r2SCAN meta-GGA gives the neutral tellurium self-interstitial (Te(i)) in Pd2Te3 (P-3m1, trigonal) (30-atom supercell, Te-rich conditions) a defect formation energy of 1.8 eV.
PBEsol+D3(BJ) gives a neutral Cd vacancy (site 1 of 3) in Mg2Cd3HgTe6 (P3m1) (36-atom cell, from the pure elements) (remark: doubtful: it includes the strain energy of another functional's geometry) a defect formation energy of 2.8 eV.
GGA-PBEsol predicts that the neutral tin self-interstitial (Sn(i)) in Sn2GaTi6 (P31m, trigonal) (27-site supercell, all Δμ = 0 relative to the elemental phases) has a defect formation energy of 3.4 eV.
r2SCAN meta-GGA predicts that a neutral Cu-on-In antisite in Au7CuIn2Sb2 (C2/m) (24-atom cell, from the pure elements) has a defect formation energy of 1.5 eV.